Simulation summary

According to r2SCAN+U, monoclinic Ge2 Ni1 O5 in P2$_{1}$/c has a largest atom-resolved magnetic moment of 1.68 μB, a saturation magnetization of 0.00 T and an energy of the lowest non-ferromagnetic order relative to the ferromagnetic state of -1 meV per magnetic atom.
According to r2SCAN+rVV10, orthorhombic Au1 Cu1 Ni1 Se1 in Cmmm has a largest atom-resolved magnetic moment of 0.60 μB, a saturation magnetization of 0.00 T, a magnitude of the spin polarisation P at the Fermi energy of 0.00 % and an energy of the lowest non-ferromagnetic order relative to the ferromagnetic state of -31 meV per magnetic atom.
At the r2SCAN+U level, Sr2CrTiO6 in Cmmm shows a largest atom-resolved magnetic moment of 1.65 μB, a saturation magnetization of 0.00 T and an energy of the lowest non-ferromagnetic order relative to the ferromagnetic state of -2 meV per magnetic atom.
According to DFT-r2SCAN, rhombohedral O6 Os2 Sr1 in R32 has a largest atom-resolved magnetic moment of 0.97 μB and a saturation magnetization of 0.00 T.
According to DFT-r2SCAN, tetragonal Mg2 O4 Ru1 in P4$_{1}$22 has a largest atom-resolved magnetic moment of 1.22 μB, a saturation magnetization of 0.00 T and an energy of the lowest non-ferromagnetic order relative to the ferromagnetic state of -3 meV per magnetic atom.
At the r2SCAN+U+rVV10 level, tetragonal B2 Cr1 F8 in P4$_{2}$/m shows a largest atom-resolved magnetic moment of 2.91 μB, a saturation magnetization of 0.00 T and an energy of the lowest non-ferromagnetic order relative to the ferromagnetic state of -126 meV per magnetic atom.
At the r2SCAN+U level, monoclinic Mo8 O21 in C2 shows a largest atom-resolved magnetic moment of 0.90 μB and an energy of the lowest non-ferromagnetic order relative to the ferromagnetic state of -6.1 meV per magnetic atom.
At the r2SCAN+U+rVV10 level, triclinic Ni3 O5 Sn1 in P$\bar{1}$ shows a largest atom-resolved magnetic moment of 1.68 μB, a saturation magnetization of 0.00 T and an energy of the lowest non-ferromagnetic order relative to the ferromagnetic state of -91 meV per magnetic atom.